1. As dangling bond (backed by one As, one Ga and one In) with added Cl near the interface of Al2O3 on As-terminated In0.5Ga0.5As(001), top interface Al2O3/In0.5Ga0.5As(001) with As termination, no. 1, 0.9 Å on the In0.5Ga0.5As side: TASK (remark: one site in one model; one charge is only metastable; a lower structure may be missing; the passivant doesn't stay bonded at the defect; the defect moves or rebonds away from this site; a nearby site is lower; a lower state of another sort isn't counted; the same calculation in HSE06 missed its lab check) transition level above valence band of In0.5Ga0.5As (0/-1) -0.68 eV
2. amorphous In-Ga oxide (In:Ga = 1:1), O atom (neighbours Ga at 1.88 Å (which has 4 O), Ga at 1.89 Å (4 O), In at 2.08 Å (5 O); 2.37 Å from the defect) at interstitial H (charge -1; as H on metal; nearest metals Ga at 1.7 Å, Ga at 2.2 Å, In at 2.3 Å, In at 2.9 Å and Ga at 3.1 Å): r2SCAN ΔSCF (remark: not checked against measurements; a learned potential made the glass; usually not the lowest form at this charge; includes a lasting rearrangement of the glass; without the cell's charged background, about 0.2 eV higher per unit of positive charge) core-level O 1s binding-energy shift (relative to its element's mean in the defect-free film) -0.28 eV
3. thermal atomic layer deposition of NiSi2 from nickelocene and then SiH2I2 on the silicon-terminated NiSi2(111) surface, doses: 10 Pa for 2 s then 100 Pa for 10 s, with 5 s purges: a mean-field microkinetic model on optB88-vdW//rev-vdW-DF2 (worse than guessing on published processes) (remark: this model missed its lab check; growth from the precursor alone may be false; the model has no sink for the precursor's carbon, so any that stays limits growth; some by-products' volatility is assumed; no growth of NiSi2; that may be false, as this functional puts deposition too far uphill) net Ni growth per cycle (100 °C) 0.00 atoms/nm², net Si growth per cycle (100 °C) 0.00 atoms/nm²
4. the gas-phase reaction Al(N(CH3)2)(C2H5)2 → AlH(C2H5)2 + CH3NCH2: CCSD(T)//PBE0-D3(BJ) (remark: not checked against measurements) reaction enthalpy at 298 K 184.3 kJ/mol
5. the reaction CH3CH2CH2CH2* → CH3CH2CH2CH* + H* on Si-terminated CoSi2(111): optB88-vdW//rev-vdW-DF2 (remark: not checked against measurements) reaction energy (each species adsorbed separately) 0.30 eV
6. indium(III) phosphide (F-43m), compressive loading in the [110] direction, uniaxial stress state: DFT (r2SCAN) (remark: past the first instability in r2SCAN) shortest In-P distance (among the unstrained crystal's neighbours, at the highest stress) 2.5 Å, longest In-P distance (among the unstrained crystal's neighbours, at the highest stress) 2.52 Å
7. 4H-silicon carbide, O–As defect pair (O_i–As_Si), 4H polytype, charge -1, Cs symmetry, local vibrational mode: the only one, mostly of atoms other than the defect's O, in a phonon gap: HSE06 at r2SCAN's lattice (remark: its lab check passed, but had no case like this) harmonic wavenumber 647 cm-1
8. otherwise H-terminated Si(110), reaction Ga(CH3)3(g) → Ga(CH3)2* + CH3* (dissociative adsorption) at two bonded surface atoms (bare Si and bare Si), 1.25 nm² slab cell: r2SCAN+rVV10 (remark: the saddle may be that of another motion) zero-point correction to the activation barrier (from the adsorbed state) -0.02 eV, zero-point correction to the transition-state energy (relative to the separated reactants) -0.01 eV
9. monoclinic hafnia, N–H defect pair (N_i–H_i), net magnetization 0 μB (q = +2), 1 μB (q = +1), metastable geometry for q = +2: DD-r2SCAN (remark: one charge is never the lowest (negative U)) mass-weighted displacement ΔQ between the charge states (+2/+1) 5.33 amu^½ Å, largest displacement of an atom between the charge states (+2/+1) 0.63 Å
10. indium gallium zinc oxide (R3m), Au-for-In substitution (AuIn), ordered host, defect charge +2, carrier scattering of phonons omitted, direction-averaged: PBEsol (partly with r2SCAN force constants) + T-matrix and Boltzmann transport (remark: the same calculation in r2SCAN missed its lab check on dopants that give free carriers; the defect's scattering is probably a little low; the change in the bonds probably reaches beyond the atoms calculated; the real, disordered material conducts heat much less well) threshold defect concentration (lowering the lattice thermal conductivity at 300 K by 10%) 5.5e+19 cm⁻³, threshold defect concentration (lowering the lattice thermal conductivity at 300 K by 50%) 9.9e+20 cm⁻³
11. an isolated pair of neutral Pd and Os atoms, lowest electronic state found, relative to the separate atoms: scalar-relativistic PBE0 (remark: not checked against measurements; lacks spin-orbit coupling, which matters here) interaction energy (1.8 Å apart) 3.172 eV, interaction energy (2 Å apart) -0.690 eV, interaction energy (2.2 Å apart) -1.976 eV
12. Mg-doped polar orthorhombic HfO2 (Pca2₁) with Mg on 3.12% of cation sites and charge-compensating vacancies on 1.56% of O sites, (111) film, -1% biaxial strain, Hf31MgO63 SQS cell, homogeneous polarization switching via the tetragonal phase: DFT (PBEsol) (remark: the same calculation in r2SCAN+rVV10 missed its lab check; real films switch at far lower fields) intrinsic coercive field from the path's steepest slope (forward) 15.4 MV/cm, intrinsic coercive field from the path's steepest slope (backward) 13.6 MV/cm
13. gas-phase DEA reaction GeHF + e⁻ → GeH + F⁻: B2GP-PLYP-D3(BJ)//ωB97X-D3(BJ) (remark: not checked against measurements) thermochemical threshold energy at 0 K 1.91 eV
14. acid-hydrolytic rupture of the Si–N linkage of Si(NHSiH3)(NH2)2-NH2 (a molecular model of silicon nitride) by H3O⁺ in aqueous media, with 3 extra explicit water molecules and 1 M etchant, via an associative route: ωB97M-V/SMD//B3LYP-D4 (remark: this method missed its lab check) Gibbs energy of the reactant complex relative to the separated reactants (25 °C) -18.9 kJ/mol, Gibbs energy of the first transition state relative to the separated reactants (Si-O forms, 25 °C) -4.6 kJ/mol, Gibbs energy of the first intermediate relative to the separated reactants (adduct, 25 °C) -8.1 kJ/mol, Gibbs energy of the second intermediate relative to the separated reactants (adduct, 25 °C) 3.4 kJ/mol, Gibbs energy of the third intermediate relative to the separated reactants (adduct, 25 °C) -74.0 kJ/mol, Gibbs energy of the fourth transition state relative to the separated reactants (Si-N breaks, 25 °C) -49.0 kJ/mol
15. Mo(110) with Ti in a quarter of its top layer: r2SCAN+rVV10 (remark: the added element's arrangement is assumed) d-band centre of top-layer Mo relative to the Fermi level -0.05 eV, d-band centre of top-layer Ti relative to the Fermi level 1.22 eV
16. [CrOF5]⁻ dissolved in water, singlet octahedral complex: ωB97M-V/SMD//B3LYP-D4 with no outer waters intrinsic atomic orbital charge on Cr 1.70 e, mean intrinsic atomic orbital charge per F ligand -0.51 e, intrinsic atomic orbital charge on the oxo ligand -0.16 e
17. gas-phase DEA reaction HfCl4(OH2) + e⁻ → HfCl3(OH2) + Cl⁻: ωB97M-V//ωB97X-D3(BJ) (remark: not checked against measurements) thermochemical threshold energy at 0 K 1.55 eV
18. Si-terminated C54-TiSi2(111) with one Ti atom 4.7 Å below the surface replaced by Pd, indices refer to a cell with a < b < c: RPBE on rescaled rev-vdW-DF2 geometries (remark: the same calculation in rev-vdW-DF2 missed its lab check on pure metals; the clean surface is partly reconstructed) substitution energy (Pd taken from solid Pd, Ti returned to solid Ti) 1.56 eV
19. 2H-molybdenum ditelluride (P63/mmc), Ta-for-Mo substitution (TaMo), best-case growth conditions for incorporation, μ_Ta = -0.56 eV and μ_Mo = -0.2 eV with the elemental standard states as zero: r2SCAN+rVV10 with HSE06 band edges (remark: not checked against measurements) formation energy with Fermi level at valence band top (charge -1) 0.50 eV, formation energy with Fermi level in mid gap -0.09 eV
20. Zn-substituted h-BN monolayer with an adjacent V_N, Zn on the B sublattice, free-standing: r2SCAN+rVV10 + SOC (remark: the conduction band edge is a weakly bound state; such values missed their lab check) transition level below conduction band (0/-1) 0.98 eV
21. HNEt2 adsorbed on bare α-Al2O3(0001), non-dissociative adsorption, θ = 0.73 nm⁻²: RPBE-D3//r2SCAN+rVV10 adsorption energy (negative if bound) -2.14 eV
22. the gas-phase oxidative addition Co(CO)3 + HI → CoHI(CO)3: r2SCAN-D4//ωB97X-D3(BJ) (remark: the same calculation in ωB97M-V missed its lab check on transition metals' reaction enthalpies; the path may end in a higher isomer of the product) reaction enthalpy at 298 K -103.3 kJ/mol
23. gaseous InCl(NH3), name: amminechloroindium: binary-encounter-Bethe (BEB) theory on Hartree-Fock orbitals with an ωB97M-V threshold (remark: not checked against measurements) total electron-impact ionization cross section at 10 eV 0.336 Å², total electron-impact ionization cross section at 12 eV 1.05 Å², total electron-impact ionization cross section at 15 eV 2.66 Å², total electron-impact ionization cross section at 20 eV 4.98 Å², total electron-impact ionization cross section at 30 eV 7.93 Å², total electron-impact ionization cross section at 50 eV 10.3 Å²
24. Pt(111) with 0.9 F per nm² on its terrace, etch step *PtF + *F → PtF2(g) (the Pt is an adatom, and takes F from the terrace), 1.07 nm² cell: rev-vdW-DF2//r2SCAN+rVV10 (remark: not checked against measurements; its electronic state is in doubt) reaction energy (to the adsorbed product in its lowest form found) 0.01 eV
25. amorphous In-Ga-Zn oxide (In:Ga:Zn = 2:1:3), Zn atom (bonded to 2 O; to 3 O without the defect; 2.26 Å from the defect) at an O vacancy (charge 0; the missing O was bonded to 1 In and 2 Zn; nearest metals In at 1.2 Å, Zn at 2.3 Å, Zn at 2.4 Å, In at 3.0 Å and Zn at 3.1 Å): DFT (r2SCAN) (remark: such values missed their lab check; a learned potential made the glass; includes a lasting rearrangement of the glass) quadrupole coupling C_Q of ⁶⁷Zn 45.9 MHz, field-gradient asymmetry η 0.14
26. adsorbed layer of O atoms on Al/Ni-terminated NiAl(110), simulation cell of 0.94 nm² in the surface plane: rev-vdW-DF2 (remark: not checked against measurements; the surface itself rearranges) mean formation energy per adsorbate (10.7 per nm², against O2(g)) -3.47 eV, mean formation energy per adsorbate (12.8 per nm², against O2(g)) -3.41 eV, mean formation energy per adsorbate (13.8 per nm², against O2(g)) -3.33 eV
27. wurtzite AlN with Sc on 27.1% of the cation sites, stress-free, one quasi-random Al35Sc13N48 cell: DFT-LDA lattice constant a 3.211 Å, lattice constant c 4.948 Å
28. the gas-phase silylation MoBr4 + SiH4 → Mo(SiH3)Br3 + HBr: ωB97M-V//ωB97X-D3(BJ) (remark: not checked against measurements) reaction enthalpy at 298 K 84.8 kJ/mol, Gibbs energy of reaction at 100 °C and 1 bar 77.8 kJ/mol, Gibbs energy of reaction at 200 °C and 1 bar 75.5 kJ/mol, Gibbs energy of reaction at 300 °C and 1 bar 73.1 kJ/mol, Gibbs energy of reaction at 400 °C and 1 bar 70.4 kJ/mol
29. gaseous GeH(NH2)2, name: diamidohydridogermanium: ωB97M-V//ωB97X-D3(BJ) Ge 4p share of the orbital emptied by vertical ionization 40 %, N 2p share of the orbital emptied by vertical ionization 32 %, Ge 4s share of the orbital emptied by vertical ionization 16 %, H 1s share of the orbital emptied by vertical ionization 9 %, root-mean-square radius of the orbital emptied by vertical ionization 1.8 Å
30. gas-phase dissociation SiF2(SMe) → SiF(SMe) + F: ωB97M-V//ωB97X-D3(BJ) (remark: not checked against measurements) bond dissociation energy at 0 K 4.46 eV
31. model native oxide of Mo: a-MoO3, 4.1 OH nm⁻², MoO2Cl2 adsorbed on a full inhibitor layer of butanethiol (bound by BuSH + OH* → C4H9S* + H2O; 4.1 per nm²), less one molecule per cell,, 1.46 nm² surface unit cell, gas-phase pressure of 10 Pa: transition-state theory on rev-vdW-DF2//r2SCAN+rVV10 (remark: not checked against measurements; one patch of a glass that a learned potential made; with estimated vibrations) log10 of the equilibrium fractional coverage by the intact molecule, ignoring reactions (400 °C) -7.4
32. the gas-phase reaction Al(iPr-amd)(C2H5)2 → AlH(iPr-amd)(C2H5) + C2H4, iPr-amd: N,N'-diisopropylacetamidinate: ωB97M(2)//PBE0-D3(BJ) (remark: the same calculation in ωB97M-V missed its lab check on main-group barriers) activation enthalpy at 298 K (one step) 217.1 kJ/mol